Crystal; Space group; Theory; Theoretical E_g (direct) [eV]; measured
ZnTe; F-43m; HSE06; 2.32; band gap = 2.28 eV (zincblende, 300 K)